Computed values

HSE06 run on Y₂LaC₃O₉F₃ (space group No. 38) (remark: doubtful: it includes the strain energy of another functional's geometry) finished: LaCO₃F–YCO₃F mixing energy (P6̄2m endmembers as reference) = 8.301 meV/atom